- corundum (aluminum oxide), Zn_Al-La_Al pair, most stable geometry for each charge state: r2SCAN (remark: not checked against measurements) (0/-) defect level above the top of the valence band 1.09 eV, pressure coefficient of the (0/-1) charge transition level with respect to the valence band edge 5 meV/GPa, d(EC − ET)/dp, 0/-1 level 44 meV/GPa
- gas-phase dissociative ionization e⁻ + CuCp(C2H4) → Cu(C2H4)⁺ + Cp + 2 e⁻: CCSD(T)//ωB97X-D3(BJ) (remark: not checked against measurements; a large triples correction) 0 K thermochemical threshold energy 10.13 eV